DFT results

Compound, Space group, System, Functional, Remark, Mean electron mass [m_e]
ZnCdTe2, P3m1, 1 + 1 superlattice, DFT-LDA, -, 0.04
orthorhombic thallium lead iodide, Cmcm, -, DFT-LDA, -, 0.29
monoclinic ordered YTa₀.₅Nb₀.₅O₄, P2, periodic 1/1 multilayer, SCAN, doubtful, 2.71
tetragonal AlScLa₂O₆, P4/mmm, periodic 1/1 multilayer, r2SCAN meta-GGA, -, 0.62